Formula  Space group  Case  Theory  Result
CaHgBi  F-43m  cadmium replacing mercury, 1 in 8  vdW-DF  density of states within about 0.4 eV of the Fermi level 0.534 states/eV per atom
Ti₂SiGe  Pmn2₁  (100) face, 9.2 Å film  rSCAN  density of states within about 0.2 eV of the Fermi level 0.499 states/eV per atom